* In-Ga-Zn oxide (amorphous, 2:2:1 metal atomic ratio), O atom (bonded to 2 In, 1 Ga and 1 Zn at 1.88 to 2.35 Å), sample 2, generated by quenching, no defect introduced: r2SCAN with semicore states (remark: such values missed their lab check; a learned potential made the glass) quadrupole coupling C_Q of ¹⁷O 2.82 MHz
* gas-phase reaction WO2Cl2 + SiH4 → WO2HCl + SiH3Cl: PBE0-D3(BJ) (remark: not checked against measurements) activation enthalpy at 298 K (one step, from separated reactants) 95.5 kJ/mol, activation entropy at 298 K and 1 bar (one step, from separated reactants) -136 J/(mol K)
* In-Ga-Zn oxide (amorphous, 1:3:6 metal atomic ratio), H atom (neighbours In at 1.78 Å (which has 4 O), Zn at 1.89 Å (3 O); nearest O at 2.44 and 2.50 Å) at an O vacancy holding one H (charge 0; as H on metal; the missing O was bonded to 2 In, 1 Ga and 1 Zn; nearest metals In at 1.9 Å, Zn at 2.0 Å, Ga at 2.6 Å, In at 2.6 Å and Zn at 3.0 Å): HSE06 on r2SCAN geometries (remark: a learned potential made the glass; this form is never the stable one in HSE06) net s spin on the atom (in its PAW sphere) 0.003 electrons
* Si, v_Si–Te_Si, overall spin moment 1 μB when the defect charge is -1, 0 μB when it is -2: r²SCAN (remark: it has rearranged away from the named sites; one vibration describes it poorly; such values missed their lab check) Huang Rhys factor (charge -1, from the geometry of charge -2) 21, effective phonon energy (charge -1, along the -1/-2 configuration coordinate) 7 meV, Huang Rhys factor (charge -2, from the geometry of charge -1) 42, effective phonon energy (charge -2, along the -1/-2 configuration coordinate) 7 meV
* gaseous CH3C(CH)(CH3)2: ωB97M-V//ωB97X-D3(BJ) (remark: not checked against measurements; a ground state's spin is unsure) adiabatic ionization energy (the cation is rearranged) 5.03 eV
* RuCp2 adsorbed on bare monoclinic HfO2(-111), 0.76 intact molecules per nm²: RPBE-D3//r2SCAN+rVV10 (remark: not checked against measurements) adsorption energy (negative if bound) -0.76 eV
* D019 Al3Y(0001) with one adsorbed F atom per cell, surface area per cell: 137 Å²: PBEsol + Boltzmann transport (remark: the same calculation in r2SCAN missed its lab check on pure metals; includes a change of the whole surface's reconstruction) diffuseness 1 - p of electron scattering (share of drift momentum lost, 0 if specular) 0.681, added resistivity times thickness per surface of a thick film 41.49 μΩ cm nm, diffuse-scattering cross-section per defect 48.0 Å², rise in resistivity times thickness over the clean surface's, scaled to one defect per nm² 29.25 μΩ cm nm
* α-quartz SiO2, C_O–B_Si, charge -1, spin 1, about C1 symmetry, nucleus: C with 1 B at 1.59 Å and 1 Si at 1.78 Å, part of the defect and with the most spin: r2SCAN on HSE06 geometries net spin on the atom (in its Voronoi cell) 1.667 electrons
* aqueous-phase oxidation of Ga(OH)2(H2O)-AsH2 (a model cluster for GaAs) with H2O2 at the Ga-As bond, 3 extra explicit H2O, [etchant] = 1 M, multistep oxidation pathway: DLPNO-CCSD(T)/CBS//B3LYP-D4 plus ωB97M-V/SMD solvation (remark: this method missed its lab check; includes the metal's uptake of water; the metal may hold too few waters) Gibbs energy of the reactant complex relative to the separated reactants (25 °C) 5.1 kJ/mol, Gibbs energy of the first transition state relative to the separated reactants (As-O forms, O-O breaks and 2 H transfers, 25 °C) 96.6 kJ/mol, Gibbs energy of the first intermediate relative to the separated reactants (with the bond whole and no new group other than water on the metal after the oxidant has split, 25 °C) -240.9 kJ/mol, Gibbs energy of the second transition state relative to the separated reactants (2 H transfers, 25 °C) -234.8 kJ/mol, Gibbs energy of the second intermediate relative to the separated reactants (with the bond whole and no new group other than water on the metal after the oxidant has split, 25 °C) -269.0 kJ/mol, Gibbs energy of the third transition state relative to the separated reactants (Ga-O forms and Ga-As breaks, 25 °C) -248.1 kJ/mol
* hydrolytic cleavage of the silicon–nitrogen bond of the SiCN model compound Si(NH2)3-N(CH3)2 by H3O⁺ in aqueous acid, 3 additional explicit water molecules, 1 M etchant, associative mechanism: ωB97M-V/C-PCM//B3LYP-D4 (remark: this method missed its lab check; the change with temperature is unreliable; probably overstates the barrier, as another protonated group would leave first; ωB97M-V's Si-N barriers are far below those from measured etch rates) log10 of the Eyring rate per bond in s⁻¹ (80 °C, 1 mol/L of etchant) 6.1, log10 of the Eyring rate per bond in s⁻¹ (160 °C, 1 mol/L of etchant) 6.8
* asymmetric 45.0° grain boundary (4 -4 1)/(-1 -14 10) (Σ99) in bcc Mo: r²SCAN radius of the largest interstitial hole, to the nearest nucleus 2.28 Å
* the reactant complex of the gas-phase oxidative addition PtCl2(CO) + CH3CH2I → Pt(C2H5)Cl2I(CO), singlet: PBE0-D3(BJ)//ωB97X-D3(BJ) (remark: not checked against measurements) enthalpy at 298 K relative to the separated reactants -129.5 kJ/mol
* MoP (P-6m2), unsupported (0001) film with a thickness of 1.11 nm, made, 7 atomic planes, Mo termination on each side, ordered O adsorption on the top surface at 5.5 atoms nm⁻²: r²SCAN relaxed interlayer spacing (layers 1 and 2 from the top) 1.488 Å, relaxed interlayer spacing (layers 2 and 3 from the top) 1.653 Å, relaxed interlayer spacing (layers 3 and 4 from the top) 1.599 Å
* gaseous CrOF4, name: tetrafluorooxochromium: B2GP-PLYP-D3(BJ)//ωB97X-D3(BJ) (remark: not checked against measurements; spin-contaminated) adiabatic electron affinity 4.43 eV, anion vertical detachment energy 4.43 eV
* elementary step COH* → CO* + H* at the Al/Co-terminated (110) surface of CoAl: harmonic transition-state theory on RPBE//rev-vdW-DF2 log10 of the forward rate constant in s⁻¹ (200 °C) 4.7, log10 of the forward rate constant in s⁻¹ (300 °C) 6.3, log10 of the forward rate constant in s⁻¹ (400 °C) 7.3, log10 of the backward rate constant in s⁻¹ (300 °C, per site at unit coverages) -7.3
* pristine ruthenium (0001) substrate, C atom (in C2H6N; bonded to 3 H and N; one of 4 alike) of the adsorbed product of the step Ti(NMe2)3* → Ti(NMe2)2* + NMe2* (earlier: Ti(NMe2)4 dissociates at its bond to NMe2), areal coverage of 0.99 per square nanometer: r2SCAN+rVV10 (remark: the product may have lower forms) bond length C-H 1.10 Å, bond length C-N 1.46 Å, height above the adsorbate-free surface's top heavy atom 2.7 Å